Calculated properties

| formula | symmetry | system | functional | remark | result |
|---|---|---|---|---|---|
| amorphous Al2O3 surface bearing 7.2 OH groups per nm² | - | bis(ethylbenzene)molybdenum adsorbed on a full inhibitor layer of ethanol (bound by EtOH + OH* → C2H5O* + H2O; 5.4 per nm²), less one molecule per cell,, 1.11 nm² periodic slab model | r2SCAN+rVV10 | crowded by its periodic images; one patch of a glass that a learned potential made; the slab has a lower form | minimum H(molecule)–Al(surface) distance 2.84 Å; precursor Mo height above the top non-hydrogen atom of the undisturbed layer 1.3 Å; net charge of the adsorbed molecule by Bader charge analysis 0.02 e |
| AlCl3 adsorption complex on clean Au(111) | - | not dissociated, surface concentration 0.86E14 cm-2 | rev-vdW-DF2 | the real surface's reconstruction is left out | shortest bond from adsorbate Al to surface Au 2.52 Å |
| gas-phase dissociative ionization e⁻ + SiH2Et → SiH2⁺ + C2H5 + 2 e⁻ | - | - | B2GP-PLYP-D3(BJ)//ωB97X-D3(BJ) | not checked against measurements | thermochemical threshold at 0 K 11.52 eV |
| bare Ru(0001) | - | reaction Hf(NMe2)4 → C8H23HfN4* + H* (by C-H scission; Hf(NMe2)4 = tetrakis(dimethylamido)hafnium) at a full inhibitor layer of (dimethylamino)trimethylsilane (bound by SiMe3(NMe2) → SiC5H14N* + ½ H2; 1.9 per nm²), 1.57 nm² cell | rev-vdW-DF2//r2SCAN+rVV10 | not checked against measurements; the inhibitors move aside, over an unknown barrier | apparent barrier (transition state vs. separated reactants) 0.54 eV; activation barrier from the adsorbed state 1.12 eV; change in transition-state energy due to the inhibitor (inhibited − uninhibited, most favorable site on each) 3.37 eV; adsorbed-product state energy with respect to the isolated reactants -0.05 eV |
| a 5-layer stack of BN in Ab Ca Ab Bc Ca stacking | - | sites lettered from the bottom, anions in capitals | LDA | not checked against measurements | VBM relative to the vacuum level above -5.738 eV; CBM vs. vacuum (top surface) -1.800 eV |
| H-terminated Si(100)-(2×1) (one H per dimer atom) | - | O atom (bonded to 2 Si of the surface) of reacted MoO2Cl2 (split into Cl2HMoO (with H from the slab, on Si) and O (on Si)), adsorbed at a surface density of 0.85 × 10¹⁴ per cm² | r2SCAN+rVV10 | other products may be lower | adsorbate–surface O–Si bond length 1.65 Å; height above the topmost non-hydrogen atom of the adsorbate-free surface 0.6 Å |
| gaseous Si(NH2)4⁺ | - | doublet, cation of: tetraaminosilane | ωB97X-D3(BJ) | - | Hirshfeld partial charge on silicon 0.57 e; Hirshfeld charge of the most electron-rich amido ligand 0.01 e; highest charge on a coordinated NH₂ group from Hirshfeld population analysis 0.20 e; spin population (Hirshfeld) of the silicon atom 0.02; lowest Hirshfeld spin population (N_α − N_β) of one amido ligand 0.01; maximum Hirshfeld spin population on a single amido ligand 0.48 |
| GaP | F-43m | interstitial H at the intrinsic stacking fault on (111), charge +1, relative to its lowest site in the bulk on the polar fault's lower-energy side | r2SCAN (VASP) | not checked against measurements; uncertain by about 0.005 eV from the potential step across the fault | relative defect energy ΔE at a site neighbouring 1 P, 3.2 Å from the fault mid-plane on the anion-face side -0.009 eV; relative defect energy ΔE at a site neighbouring 1 P, 4.6 Å from the fault mid-plane on the anion-face side 0.009 eV; site energy at 4.8 Å from the fault center toward the cation face, next to 1 P -0.023 eV; site energy at 9.4 Å from the fault center toward the cation face, next to 1 P 0.009 eV; site energy at 11.7 Å from the fault center toward the cation face, next to 1 P 0.461 eV; site energy at 12.6 Å from the fault center toward the cation face, next to 1 P 0.010 eV |
| Al3Pt2 | No. 164 | Al interstitial, lowest-energy non-dumbbell interstitial found, in an open site | RPBE + dilute-defect thermodynamics | not checked against measurements | Arrhenius formation energy at 300 °C at exact stoichiometry 1.36 eV; effective formation energy at 300 °C with 0.2 at.% excess Al 0.71 eV; effective formation energy at 300 °C with 0.2 at.% excess Pt 2.27 eV |
| AsEt3 adsorbed on α-cristobalite SiO2(101) with 4.9 single silanols per nm² | - | not dissociated, surface concentration 0.61E14 cm-2 | ωB97M-V//r2SCAN+rVV10 | the same calculation in r2SCAN+rVV10 missed its lab check | adsorption energy E_ads (negative = exothermic) -0.72 eV |
| amorphous GaZnO_x (Ga/Zn = 1/2) | - | O atom (bonded to 1 Ga and 3 Zn; 3.69 Å from the defect) at interstitial H (charge +1; as a hydroxyl; nearest metals Zn at 2.5 Å, Zn at 2.5 Å, Zn at 2.7 Å, Zn at 2.9 Å and Zn at 3.2 Å) | LAK on r2SCAN geometries | such values missed their lab check; a learned potential made the glass; includes a lasting rearrangement of the glass | nuclear quadrupole coupling constant C_Q of ¹⁷O -1.62 MHz |
| Ga-doped polar orthorhombic Hf0.5Zr0.5O2 (Pca2₁) with Ga on 6.25% of cation sites and charge-compensating vacancies on 1.56% of O sites | - | (001) layer, -3% biaxial strain, one quasi-random Hf15Zr15Ga2O63 structure, lowest polarization-inversion path found with no constraint on the path, 32 formula units | r2SCAN+rVV10 | not checked against measurements; the path passes a structure below both polar states | activation barrier for ferroelectric switching 27.4 meV per formula unit |
| deprotonation of [Sb(C4H4O6)(OH)(H2O)] in water to give [Sb(C4H3O6)(OH)]⁻, H2O and H⁺ | - | ligand, in any protonation state: L-tartrate | ωB97M-V/C-PCM//B3LYP-D4 with no outer waters and a literature proton hydration energy | the same calculation in ωB97M-V/SMD missed its lab check | negative base-10 logarithm of the acid dissociation constant at 25 °C 4.2 |
| copper | No. 225 | Si_Cu + H_i defect complex, supercell with 108 lattice sites | r²SCAN | not checked against measurements | E_bind for the most energetically favourable geometry found (positive if bound) -0.005 eV |
| borophosphosilicate glass with three B and two P to 14 Si (modelled as Si28B6P4O75) | - | reaction B-O + H2 → B-H + H-O of one molecule with one B-O bond, at one 1.36 Å bond picked for a low product, with the attacked B bonded to 3 O, and the leaving O to 1 B and 1 Si at an angle of 149° to the bond | r2SCAN+rVV10 | the glass is a bond-switching model | ZPE correction to the energy of the reactant complex (relative to the isolated molecule and pristine glass) 0.07 eV; zero-point energy (ZPE) contribution to the transition state energy, referenced to the isolated molecule and the empty glass 0.14 eV |
| monoclinic (P21/c) Hf0.5Zr0.5O2 with Y on 6.25% of the cation sites, Ce on 3.12% of the cation sites and compensating vacancies on 1.56% of the O sites | - | stress-free, one quasi-random Zr15Hf14Y2CeO63 cell | HSE06 | not checked against measurements | mean electronic dielectric constant 4.35 |
| amorphous indium-magnesium oxide with a cation ratio of In:Mg = 5:1 | - | - | DD-PBE0 | a learned potential made the glass; not checked against measurements; larger cells give narrower gaps | calculated energy gap including band-tail states 2.87 eV |
| InGaZnO4 | P2/m | Ir on Ga's site, Ga and Zn ordered in rows, charge +3, spin 1/2, about Cs symmetry | PBEsol on HSE06 geometries | - | spin population summed over all Ga atoms 0.00 electrons; spin population summed over all In atoms 0.01 electrons; spin population summed over all Ir atoms 0.41 electrons; spin population summed over all O atoms 0.56 electrons; spin population summed over all Zn atoms 0.03 electrons |
| amorphous In-Ga-Zn oxide (In:Ga:Zn = 2:3:1) | - | O atom (bonded to 2 Ga and 1 Zn; to 1 In, 2 Ga and 1 Zn without the defect; 3.46 Å from the defect) at interstitial H (charge -1; as a hydroxyl; nearest metals Zn at 2.5 Å, Ga at 2.5 Å, Ga at 2.6 Å, Ga at 2.8 Å and Ga at 3.2 Å) | HSE06 on r2SCAN geometries | such values missed their lab check; a learned potential made the glass; metals trap two of the electrons, and in HSE06 such forms are almost never as stable as charge +1 | nuclear quadrupole coupling constant C_Q of ¹⁷O 4.73 MHz |
| aqueous NH2OH + Ti(OH)3(OTi(OH)3) reaction that gives Ti(OH)3(ONH2) + Ti(OH)4 | - | 1 molar in pure water, molecules treated as undissociated, explicit solvent omitted | DLPNO-CCSD(T)/CBS//B3LYP-D4 plus ωB97M-V/SMD solvation | checked against only a few measurements | Gibbs free energy of reaction at 25 °C -4.4 kJ/mol |
| formation of CoCl and SiH3Cl from CoCl2 and SiH3 via gas-phase abstraction | - | - | ωB97X-D3(BJ) | - | first reactant's reacting Co–Cl bond length 2.09 Å; Mayer bond index for the Co-Cl bond that reacts in the first reactant 1.13; atomic charge of Co in the first reactant from Hirshfeld population analysis 0.44 e |
| the reaction Mo(CH2CHCH2)Cp(CO)2* → Mo(cyclo[CCHCHCHCH])(CH2CHCH2)(CO)2* + H* on Mo(110) precovered with 1.7 CH2CHCH2 per nm² | - | 1.75 nm² cell | harmonic transition-state theory on rev-vdW-DF2 | this method missed its lab check on clean surfaces' barriers; may be too fast, as any rise to the separated fragments isn't counted | base-10 logarithm of the reaction probability per incident gas molecule at 300 °C, if not blocked by the layer 0.0 |
| Si dangling bond (backed by three Si) with added OH near the interface of HfO2 on Si(001) | - | 0.7 Å deep in Si, interface 2, bottom Si(001)/HfO2 interface | HISS | one site in one model; the site was built around H, so may be tight; a lower structure may be missing; the passivant also bonds to other atoms; a nearby site is lower; a lower state of another sort isn't counted; not checked against measurements | E_b (positive if bound) relative to an isolated OH radical at fixed charge 0 5.67 eV; binding energy (positive if bound) relative to a free OH radical (Fermi level at the VBM of Si) 5.64 eV; binding energy (positive if bound) relative to a free OH radical (Fermi level at mid-gap of Si) 5.28 eV; binding energy (positive if bound) relative to a free OH radical (Fermi level at the CBM of Si) 4.57 eV |
| a free-standing (011) film of 8 cation layers cut from polar orthorhombic (Pca21) HfO2 | - | polar axis c, with 1 × (O added as a peroxide) on each face per 37 Å² cell | r2SCAN+rVV10 | not checked against measurements; only metastable; rough | energy of an S = 1 state with respect to the S = 0 state 3.6 eV |